formula & symmetry & method & volume [Å³ per atom] \\
\hline
MnFeGa$_{6}$N$_{8}$ & P3m1 & r2SCAN & 11.5 \\